Calculated properties

## Os2HgO6 [Fd-3m]
DFT (r2SCAN) results
D_calc: 8.81 g cm⁻³
decomposition energy ΔEd (compound minus competing phases): 93 meV per atom
E_coh: 4.63 eV atom⁻¹
density of states at the Fermi level: 0.49 per eV per atom

## VYLiO4 [Pbcm]
r²SCAN+U results
D_calc: 4.54 g cm⁻³
decomposition energy ΔEd (compound minus competing phases): 46 meV per atom

## Th2RbSe6 [Immm]
DFT (r2SCAN) results
D_calc: 6.28 g cm⁻³
E_coh: 4.79 eV atom⁻¹
density of states at the Fermi level: 0.08 per eV per atom

## cubic caesium silver iron chloride
r²SCAN+U+rVV10 results
D_calc: 4.03 g cm⁻³

## FeIrF6 [R-3]
DFT (r2SCAN) results
D_calc: 6.09 g cm⁻³
decomposition energy ΔEd (compound minus competing phases): 5 meV per atom
E_coh: 4.21 eV atom⁻¹

## CoLi2Si3 [P63/mmc]
DFT (r2SCAN) results
D_calc: 3.34 g cm⁻³
decomposition energy ΔEd (compound minus competing phases): 39 meV per atom
E_coh: 3.94 eV atom⁻¹
density of states at the Fermi level: 0.28 per eV per atom

## AlB2-type ytterbium diboride
DFT (r2SCAN) results
D_calc: 9.32 g cm⁻³
decomposition energy ΔEd (compound minus competing phases): 14 meV per atom
E_coh: 5.30 eV atom⁻¹
density of states at the Fermi level: 1.57 per eV per atom
observed: density 9.47 g/cm³ (hexagonal, theoretical (X-ray) density)

## HfRaF6 [R-3]
r²SCAN+rVV10 results
D_calc: 7.09 g cm⁻³
decomposition energy ΔEd (compound minus competing phases): -42 meV per atom
E_coh: 5.90 eV atom⁻¹

## lutetium hafnate [C2/m]
DFT (r2SCAN) results
D_calc: 10.06 g cm⁻³
decomposition energy ΔEd (compound minus competing phases): 67 meV per atom
E_coh: 7.53 eV atom⁻¹
observed: Lu2Hf2O7 (defect-fluorite, Fm-3m): density 9.95 g/cm³

## Al3BO6 [P-1]
DFT (r2SCAN) results
D_calc: 3.79 g cm⁻³
decomposition energy ΔEd (compound minus competing phases): 119 meV per atom
E_coh: 6.43 eV atom⁻¹

## CdTeO3 [Pnma]
DFT (PBE) results
D_calc: 6.42 g cm⁻³
decomposition energy ΔEd (compound minus competing phases): 19 meV per atom
E_coh: 3.57 eV atom⁻¹
observed: CdTeO3 (cubic): density 5.99 g/cm³

## MoTaO4 [I41md]
DFT (r2SCAN) results
D_calc: 7.96 g cm⁻³
decomposition energy ΔEd (compound minus competing phases): 53 meV per atom
E_coh: 6.70 eV atom⁻¹

## TiUPa [P63/mmc]
DFT (r2SCAN) results
D_calc: 14.22 g cm⁻³
decomposition energy ΔEd (compound minus competing phases): 23 meV per atom
E_coh: 5.53 eV atom⁻¹
density of states at the Fermi level: 0.65 per eV per atom

## CsNa2TaS4 [I-42m]
DFT (r2SCAN) results
D_calc: 3.42 g cm⁻³
decomposition energy ΔEd (compound minus competing phases): 15 meV per atom
E_coh: 4.23 eV atom⁻¹

## CuFeO5P [C2/c]
DFT (r2SCAN) results
D_calc: 4.35 g cm⁻³
decomposition energy ΔEd (compound minus competing phases): 32 meV per atom
E_coh: 5.03 eV atom⁻¹

## NaF3 [C2/m]
DFT (r2SCAN) results
D_calc: 2.47 g cm⁻³
decomposition energy ΔEd (compound minus competing phases): 27 meV per atom
E_coh: 2.40 eV atom⁻¹